HSE06-D3(BJ)//r2SCAN+rVV10 predicts that the reaction O-H* + Si(OEt)4 + MeNH2 → O-Si(OEt)3* + EtOH + MeNH2 (first ligand exchange) on α-cristobalite SiO2(101) with 4.9 single silanols per nm² (1.63 nm² cell) (remark: not checked against measurements) has an E_coads of both molecules prior to reaction, negative for binding of -2.17 eV, an E_rxn (non-interacting reactants to non-interacting products) of -0.90 eV, a reaction energy at the best site found, after byproduct desorption and relative to the separated reactants of -1.19 eV, an energy change on going from infinitely separated reactants to surface-bound products, before any desorb of -2.50 eV and a joint desorption energy of the two gaseous products of 1.61 eV.